Computed values

Calculations on a (12-32) slab of Ti2FeAl3 in R-3m with DFT (r2SCAN) yield a work function of 4.11 eV.
Calculations on a (310) slab of La5InSe4 in I4/m with r2SCAN+rVV10 yield a work function of 2.88 eV.
Calculations on a (001) slab of Ti4NiCd4 in I4/mmm with DFT (r2SCAN) yield a work function of 4.21 eV.
Calculations on a (111) slab of MnAuHg in P4/nmm with DFT (r2SCAN) yield a work function of 4.26 eV.
With DFT (r2SCAN), we obtain for a (110) slab of vanadium diboride in I41/amd a work function of 4.63 eV. Experiment gives VB2 (P6/mmm) a work function of 4.03 eV (298 K).
Calculations on the (113) surface of BaAu3Ga4 in P4/mmm with DFT (r2SCAN) yield a work function of 3.50 eV.
With DFT-PBEsol, we obtain for a (112) slab of LaZn2Ga4 in P-4m2 a work function of 3.63 eV.
Calculations on a (103) slab of Ti3Pd2AuBN2 in P2/m with DFT (r2SCAN) yield a work function of 4.06 eV.
Calculations on the (021) surface of Cu2NiIn in Cmcm (no spin) with DFT (r2SCAN) yield a work function of 4.42 eV.
With DFT (r2SCAN), we obtain for a (10-12) slab of Ta3BeB5 in R32 a work function of 4.35 eV.
With DFT (r2SCAN), we obtain for a (130) slab of Ta3Be2Si in Cmcm a work function of 4.62 eV.
Calculations on the (10-10) surface of La6Ga2Ge in P-62m with DFT (r2SCAN) yield a work function of 2.76 eV.
With DFT (r2SCAN), we obtain for a (11-22) slab of cobalt(II) telluride in P63/mmc a work function of 4.69 eV.
Calculations on a (116) slab of gamma-SrRh2As2 with DFT (r2SCAN) yield a work function of 3.48 eV.
With DFT (r2SCAN), we obtain for a (30-31) slab of LaFe3Pt2 in P6/mmm a work function of 3.58 eV.
Calculations on a (010) slab of iron monosilicide in Pnma with DFT (r2SCAN) yield a work function of 4.50 eV.
With DFT (r2SCAN), we obtain for the (100) surface of Ba5Ni2Bi in I4/mcm a work function of 2.25 eV.
With DFT (r2SCAN), we obtain for a (221) slab of Cr3Si-type Nb3Pt a work function of 3.95 eV.
With DFT (r2SCAN), we obtain for a (213) slab of VRe4B3 in I4/mcm a work function of 4.77 eV.
With DFT (r2SCAN), we obtain for a (021) slab of Sc2B3C in Fmmm a work function of 3.77 eV.
Calculations on a (110) slab of NbFeSi2 in Pbam with DFT (r2SCAN) yield a work function of 4.18 eV.
With DFT (r2SCAN), we obtain for the (121) surface of Ac3Cu4Ge4 in Immm a work function of 3.42 eV.
With DFT (r2SCAN), we obtain for a (312) slab of Sc2Hf2ZrGe3 in Cmcm a work function of 3.65 eV.
Calculations on the (102) surface of CuPN2 in I-42d with DFT (r2SCAN) yield a work function of 5.50 eV.
Calculations on a (112) slab of NbZnGaAl in I-4m2 with DFT (r2SCAN) yield a work function of 4.10 eV.
Calculations on a (0001) slab of Re3Ir in P63/mmc with DFT (r2SCAN) yield a work function of 4.96 eV.
With DFT (r2SCAN), we obtain for a (11-21) slab of CaNi2Zn3 in P6/mmm (spin polarisation off) a work function of 3.72 eV.
Calculations on a (211) slab of LiTa3Os4 in I41/amd with DFT (r2SCAN) yield a work function of 4.10 eV.
Calculations on a (001) slab of β-tantalum in P42/mnm with DFT (r2SCAN) yield a work function of 3.92 eV. Experimentally, Ta (Im-3m) has a work function of 4.15 eV (single crystal, (001) face).
Calculations on a (101) slab of SmPt3Ge in P4/nmm with DFT (r2SCAN) yield a work function of 4.34 eV.
Calculations on the (101) surface of L10 CoNi in P4/mmm with DFT (r2SCAN) yield a work function of 5.00 eV.
Calculations on a (01-18) slab of SrScHf2N4 in R-3m with DFT (r2SCAN) yield a work function of 1.68 eV.